## amorphous In-Zn oxide (In:Zn = 5:1), O atom (bonded to 4 In; 3.53 Å from the defect) at interstitial H (charge -1; as H on metal; nearest metals In at 1.9 Å, In at 2.0 Å, In at 2.9 Å, In at 3.1 Å and In at 3.3 Å)
HSE06 on r2SCAN geometries results
remark: such values missed their lab check; a learned potential made the glass; usually not the lowest form at this charge; includes a lasting rearrangement of the glass
¹⁷O quadrupolar coupling constant C_Q: -2.47 MHz